Calculated properties

Crystal & Case & Theory & Remark & Fluorine-carbon distance in the transition-state geometry, for the bond that breaks [angstrom] & Lower limit of the imaginary vibrational frequency at the transition state [cm⁻¹] \\
\hline
clean Rh(111) & etch step CF4(g) → CF3 (on 1 Rh) + F (on 3 Rh) (CF4 breaking its C-F bond), 0.99 nm² cell & r2SCAN+rVV10 & r2SCAN+rVV10's magnetism here may be an artefact & 2.08 & 296 \\